Calculated properties

formula & system & method & remark & result \\
\hline
an adlayer of Me-amd on Rh(111) & 1.01 nm² cell, Me-amd: N,N'-dimethylacetamidinate & optB88-vdW//rev-vdW-DF2 & not checked against measurements; the surface itself rearranges; at best metastable in rev-vdW-DF2; a forced packing, past saturation & mean formation energy per adsorbate (5.0 per nm², against CH4(g), NH3(g) and H2(g)) 4.75 eV \\
NH(ads) on Ti$_5$Si$_3$(0001), mixed Si–Ti termination & 1.44 nm² cell & optB88-vdW//rev-vdW-DF2 & not checked against measurements; the surface itself rearranges; its magnetic state may differ from rev-vdW-DF2's; the program warned about an electronic state & mean formation energy per adsorbate (12.5 per nm², against NH3(g) and H2(g)) -0.72 eV; mean formation energy per adsorbate (14.6 per nm², against NH3(g) and H2(g)) -0.65 eV \\
CH adlayer/HfSi(210) (Si-terminated, b < c < a) & 1.07 nm² cell & RPBE//rev-vdW-DF2 & not checked against measurements & mean formation energy per adsorbate (11.2 per nm², against CH4(g) and H2(g)) 2.07 eV \\
NH adlayer/C49-TiSi$_2$(021) (Si-terminated, a < c < b) & 1.36 nm² cell & RPBE//rev-vdW-DF2 & not checked against measurements & mean formation energy per adsorbate (0.7 per nm², against NH3(g) and H2(g)) -0.35 eV; mean formation energy per adsorbate (2.2 per nm², against NH3(g) and H2(g)) -0.29 eV; mean formation energy per adsorbate (3.7 per nm², against NH3(g) and H2(g)) -0.24 eV; mean formation energy per adsorbate (5.9 per nm², against NH3(g) and H2(g)) -0.19 eV; mean formation energy per adsorbate (7.4 per nm², against NH3(g) and H2(g)) -0.11 eV \\
atomic bromine overlayer on the molybdenum/nitrogen-terminated (001) facet of beta-phase Mo$_2$N & 1.08 nm² cell & RPBE//rev-vdW-DF2 & not checked against measurements; lies above a mixture of thinner and denser layers in rev-vdW-DF2 & mean formation energy per adsorbate (10.2 per nm², against Br2(g)) -1.08 eV \\
Al-terminated RuAl(100) with an adlayer of I atoms & 1.07 nm² cell & optB88-vdW//rev-vdW-DF2 & not checked against measurements & mean formation energy per adsorbate (6.5 per nm², against I2(g)) -1.80 eV; mean formation energy per adsorbate (7.4 per nm², against I2(g)) -1.58 eV; mean formation energy per adsorbate (8.4 per nm², against I2(g)) -1.41 eV \\
CH$_3$C-covered W(110) & 1.14 nm² cell & rev-vdW-DF2 & the surface itself rearranges; a forced packing, past saturation & mean formation energy per adsorbate (14.1 per nm², against CH4(g) and H2(g)) 2.66 eV \\
adsorbate layer of CN on Al$_3$Ta(110) with Al termination & 1.4 nm² cell & RPBE//rev-vdW-DF2 & not checked against measurements; the surface itself rearranges; at best metastable in rev-vdW-DF2; may be far too high, as forms that rebuild the surface were set aside & mean formation energy per adsorbate (9.3 per nm², against CH4(g), NH3(g) and H2(g)) 2.93 eV \\
an adlayer of CH3C on Cu(111) & 0.9 nm² cell & rev-vdW-DF2 & - & mean formation energy per adsorbate (7.8 per nm², against CH4(g) and H2(g)) 2.98 eV; mean formation energy per adsorbate (8.9 per nm², against CH4(g) and H2(g)) 3.06 eV \\
N/NiSi(010) (atomic adlayer, Ni/Si-terminated surface, b < a < c) & 1.16 nm² cell & RPBE//rev-vdW-DF2 & not checked against measurements; the surface itself rearranges; lies above a mixture of thinner and denser layers in rev-vdW-DF2 & mean formation energy per adsorbate (14.7 per nm², against N2(g)) 0.17 eV \\
an adlayer of OH on Si-terminated TiSi(210) (axes b < c < a) & 0.97 nm² cell & rev-vdW-DF2 & not checked against measurements; the surface itself rearranges; lies above a mixture of thinner and denser layers in rev-vdW-DF2 & mean formation energy per adsorbate (14.4 per nm², against H2O(g) and H2(g)) -0.86 eV \\
adlayer of CoCp on Co/Si-terminated CoSi(100) & 1.17 nm² cell & optB88-vdW//rev-vdW-DF2 & not checked against measurements; a forced packing, past saturation & mean formation energy per adsorbate (5.1 per nm², against Co(s), CH4(g) and H2(g)) 5.85 eV \\
an adlayer of atomic N on Si-terminated hexagonal MoSi2(10-11) & 1.07 nm² cell & r²SCAN+rVV10//rev-vdW-DF2 & not checked against measurements; the surface itself rearranges; a forced packing, past saturation & mean formation energy per adsorbate (15.0 per nm², against N2(g)) -0.80 eV \\
an adlayer of OH on Si-terminated MnP-type RhSi(011) (axes b < a < c) & 1.58 nm² cell & r²SCAN+rVV10//rev-vdW-DF2 & not checked against measurements; the surface itself rearranges & mean formation energy per adsorbate (11.4 per nm², against H2O(g) and H2(g)) -0.78 eV \\
IrSi(011) (Si termination, axes b < a < c) with a CH$_2$CHCH$_2$ adlayer & 1.57 nm² cell & optB88-vdW//rev-vdW-DF2 & not checked against measurements & mean formation energy per adsorbate (0.6 per nm², against CH4(g) and H2(g)) 1.93 eV; mean formation energy per adsorbate (7.6 per nm², against CH4(g) and H2(g)) 2.99 eV \\
adlayer of Cp on Si-terminated tetragonal WSi2(112) & 1.24 nm² cell & r²SCAN+rVV10//rev-vdW-DF2 & not checked against measurements & mean formation energy per adsorbate (0.8 per nm², against CH4(g) and H2(g)) 5.49 eV; mean formation energy per adsorbate (1.6 per nm², against CH4(g) and H2(g)) 5.62 eV; mean formation energy per adsorbate (2.4 per nm², against CH4(g) and H2(g)) 5.70 eV; mean formation energy per adsorbate (3.2 per nm², against CH4(g) and H2(g)) 5.73 eV; mean formation energy per adsorbate (4.0 per nm², against CH4(g) and H2(g)) 5.84 eV; mean formation energy per adsorbate (4.8 per nm², against CH4(g) and H2(g)) 6.09 eV \\
adlayer of TiCp on Al-terminated Al3Ti(110) & 1.87 nm² cell & RPBE//rev-vdW-DF2 & not checked against measurements; the program warned about an electronic state & mean formation energy per adsorbate (1.6 per nm², against Ti(s), CH4(g) and H2(g)) 5.06 eV; mean formation energy per adsorbate (3.7 per nm², against Ti(s), CH4(g) and H2(g)) 5.66 eV; mean formation energy per adsorbate (4.3 per nm², against Ti(s), CH4(g) and H2(g)) 5.90 eV \\
atomic H adlayer on Ru(10$\bar{1}$1) & 0.93 nm² cell & r²SCAN+rVV10//rev-vdW-DF2 & - & mean formation energy per adsorbate (17.3 per nm², against H2(g)) -0.60 eV; mean formation energy per adsorbate (22.7 per nm², against H2(g)) -0.52 eV; mean formation energy per adsorbate (23.8 per nm², against H2(g)) -0.49 eV \\
atomic Si adlayer on Co(0001) & 0.85 nm² cell & r²SCAN+rVV10//rev-vdW-DF2 & not checked against measurements; lies above a mixture of thinner and denser layers in rev-vdW-DF2; its magnetic state may differ from rev-vdW-DF2's & mean formation energy per adsorbate (4.7 per nm², against SiH4(g) and H2(g)) -0.58 eV; mean formation energy per adsorbate (7.1 per nm², against SiH4(g) and H2(g)) -0.69 eV; mean formation energy per adsorbate (9.4 per nm², against SiH4(g) and H2(g)) -0.70 eV \\
adlayer of CuCp on Al-terminated θ-CuAl2(001) & 1.83 nm² cell & rev-vdW-DF2 & not checked against measurements; lies above a mixture of thinner and denser layers in rev-vdW-DF2 & mean formation energy per adsorbate (1.1 per nm², against Cu(s), CH4(g) and H2(g)) 5.31 eV; mean formation energy per adsorbate (2.2 per nm², against Cu(s), CH4(g) and H2(g)) 5.34 eV \\
adsorbate layer of SiCl on NiSi$_2$(111) with Si termination & 1.15 nm² cell & r²SCAN+rVV10//rev-vdW-DF2 & not checked against measurements; lies above a mixture of thinner and denser layers in rev-vdW-DF2 & mean formation energy per adsorbate (1.7 per nm², against SiH4(g), HCl(g) and H2(g)) -1.21 eV; mean formation energy per adsorbate (6.1 per nm², against SiH4(g), HCl(g) and H2(g)) -1.19 eV; mean formation energy per adsorbate (9.5 per nm², against SiH4(g), HCl(g) and H2(g)) -0.94 eV \\
adlayer of atomic N on Ni-terminated δ-Ni$_2$Si(100) (axes b < a < c) & 1.05 nm² cell & optB88-vdW//rev-vdW-DF2 & not checked against measurements; the surface itself rearranges & mean formation energy per adsorbate (5.7 per nm², against N2(g)) 0.28 eV \\
Si-terminated Mo$_5$Si$_3$(110) with an adlayer of I atoms & 1.01 nm² cell & RPBE//rev-vdW-DF2 & not checked against measurements & mean formation energy per adsorbate (1.0 per nm², against I2(g)) -1.47 eV; mean formation energy per adsorbate (2.0 per nm², against I2(g)) -1.44 eV; mean formation energy per adsorbate (3.0 per nm², against I2(g)) -1.40 eV; mean formation energy per adsorbate (4.0 per nm², against I2(g)) -1.25 eV; mean formation energy per adsorbate (5.0 per nm², against I2(g)) -1.15 eV; mean formation energy per adsorbate (6.0 per nm², against I2(g)) -1.07 eV \\
CH(ads) on CoSi$_2$(110), mixed Co–Si termination & 1.21 nm² cell & RPBE//rev-vdW-DF2 & not checked against measurements; the surface itself rearranges; lies above a mixture of thinner and denser layers in rev-vdW-DF2 & mean formation energy per adsorbate (7.4 per nm², against CH4(g) and H2(g)) 1.70 eV \\